compound & space group & functional & calculated band gap [eV] \\
\hline
ScZrC$_{2}$ & R-3m & r²SCAN & 0.00 \\
CsTl$_{4}$AlS$_{4}$ & I-4 & HSE06 & 2.57 \\
NaCuSe & P4/nmm & HSE06 & 1.23 \\
AlB$_{3}$O$_{3}$N(BO$_{3}$) & P-6 & HSE06 & 6.96 \\
Li$_{2}$PtAs$_{2}$ & P-3m1 & r²SCAN & 0.00 \\
IrIBr$_{2}$ & C2/m & HSE06 & 2.30 \\
Li$_{2}$BaW$_{2}$O$_{8}$ & P-3 & HSE06 & 6.76 \\
Na7O2Cl3 & I4/mmm & DD-r2SCANH & 5.73 \\
KBiF4 & P4/mmm & HSE06 & 4.96 \\
MgCdTe$_{2}$ & R3m & r²SCAN & 1.84 \\
LiTlMgTe$_{2}$ & I-4m2 & HSE06 & 2.20 \\
LaRhTl$_{2}$ & Cmcm & PBE & 0.00 \\
spinel MgIn$_{2}$O$_{4}$ & - & HSE06 & 3.54 \\
MgCdSiS4 & I-4 & HSE06 & 3.57 \\
Sr$_{3}$CaSb$_{2}$O$_{9}$ & P-3m1 & r2SCANh & 3.23 \\
Ba$_{2}$CuMoO$_{6}$ & I4/mmm & HSE06 & 3.00 \\